Calculated properties

Formula	Symmetry	System	Theory	Remark	Result
zinc blende GaSb	#216	under uniaxial strain of +1.5% in the [111] direction	LDA	-	softest optical mode frequency at q = 0 (negative if unstable) 222.3 1/cm
wurtzite InN	-	-	PBEsol	-	softest optical mode frequency at q = 0 (negative if unstable) 83.71 1/cm
In2Cu	#225	-	PBE	-	softest optical mode frequency at q = 0 (negative if unstable) 118.5 1/cm
HgZnSSe	R3m	at 2 GPa	PBE	-	softest optical mode frequency at q = 0 (negative if unstable) 29.08 1/cm
chalcopyrite ZnSnSb2	-	under uniaxial strain of -0.8% in the [001] direction	PET-MAD-S 1.6 (machine-learned potential)	-	softest optical mode frequency at q = 0 (negative if unstable) 56.30 1/cm
IrPd3Si4	#6	-	SevenNet-l3i5 (machine-learned potential)	-	softest optical mode frequency at q = 0 (negative if unstable) 46.18 1/cm
MgHfInC	#187	-	SevenNet-l3i5 (machine-learned potential)	-	softest optical mode frequency at q = 0 (negative if unstable) 33.53 1/cm
NiCu4	#166	-	PET-OMat-S (machine-learned potential)	-	softest optical mode frequency at q = 0 (negative if unstable) 69.76 1/cm
MnFe3Pt2Pd2	Pmmm	-	PET-OMat-S (machine-learned potential)	-	softest optical mode frequency at q = 0 (negative if unstable) 82.00 1/cm
TiWO5	#51	-	PET-OMat-S (machine-learned potential)	doubtful: it relaxed to a cell whose proportions differ from the given one's by over 8%	softest optical mode frequency at q = 0 (negative if unstable) -408.8 1/cm
hcp Cu	-	+3% strain along [11-20], no Poisson relaxation	EAM (force field)	-	softest optical mode frequency at q = 0 (negative if unstable) 100.6 1/cm
CdGeSTe	#160	-	PET-OMat-S (machine-learned potential)	-	softest optical mode frequency at q = 0 (negative if unstable) 47.61 1/cm
HfCr3N4	#221	-	MACE-MPA-0 (machine-learned potential)	not the ground state	softest optical mode frequency at q = 0 (negative if unstable) 102.9 1/cm
Fe4C	#221	-	PET-OMat-S (machine-learned potential)	-	softest optical mode frequency at q = 0 (negative if unstable) 139.1 1/cm
CaGa2P2	#194	under biaxial strain of +0.8% in the (0001) plane	PBE	-	softest optical mode frequency at q = 0 (negative if unstable) 55.96 1/cm
AlZr	#187	-	PBE	-	softest optical mode frequency at q = 0 (negative if unstable) 150.5 1/cm
PtMg2	#225	at the lattice parameters of PtIn2	PBE	-	softest optical mode frequency at q = 0 (negative if unstable) 155.2 1/cm
MoS2	-	free-standing 2D crystal, uniaxial strain εyy = +1.6%, y in-plane and ⊥ shortest lattice vector	PBEsol	-	softest optical mode frequency at q = 0 (negative if unstable) 282.6 1/cm
Co2NI	#115	-	PBEsol	-	softest optical mode frequency at q = 0 (negative if unstable) 70.71 1/cm
Na2MgSe2	#72	+2.4% strain along [001], no Poisson relaxation	PBEsol	-	softest optical mode frequency at q = 0 (negative if unstable) -34.81 1/cm; orientationally averaged electronic relative permittivity εr,∞ 4.396; long-wavelength index of refraction (isotropic average) 2.097
CdZnTe2	P3m1	-	LDA	-	softest optical mode frequency at q = 0 (negative if unstable) 33.85 1/cm
Hg2SSe	#8	-	MACE-MPA-0 (machine-learned potential)	-	softest optical mode frequency at q = 0 (negative if unstable) 19.51 1/cm
GaAl5Sb6	#25	-	r2SCAN	-	softest optical mode frequency at q = 0 (negative if unstable) 47.34 1/cm; orientationally averaged electronic relative permittivity εr,∞ 10.89; long-wavelength index of refraction (isotropic average) 3.300
SnZrO3	#221	P = 5 GPa	PET-MAD-S 1.6 (machine-learned potential)	-	softest optical mode frequency at q = 0 (negative if unstable) -202.5 1/cm
Fe2CoNi	#65	-	MACE-MPA-0 (machine-learned potential)	-	softest optical mode frequency at q = 0 (negative if unstable) 107.4 1/cm
WSiC2	#186	under biaxial strain of +3% in the (0001) plane	PET-OMat-S (machine-learned potential)	-	softest optical mode frequency at q = 0 (negative if unstable) 58.57 1/cm
Nb3Mo3Co7	#160	-	MACE-MPA-0 (machine-learned potential)	-	softest optical mode frequency at q = 0 (negative if unstable) 79.07 1/cm
In2Al5P2As5	R3m	-	PET-MAD-S 1.6 (machine-learned potential)	-	softest optical mode frequency at q = 0 (negative if unstable) 33.01 1/cm
trigonal Te	-	(0001) plane strained biaxially by -2.25%, remaining dimensions unchanged	vdW-DF2	doubtful: it relaxed to a cell whose proportions differ from the given one's by over 8%	softest optical mode frequency at q = 0 (negative if unstable) 68.30 1/cm
Sn	#194	-	PBEsol	-	softest optical mode frequency at q = 0 (negative if unstable) 27.36 1/cm
GeSiO4	Cmmm	-1% uniaxial strain along [001]	PBEsol	-	softest optical mode frequency at q = 0 (negative if unstable) 171.1 1/cm
LiCuI2	#123	-	PBE	-	softest optical mode frequency at q = 0 (negative if unstable) -53.39 1/cm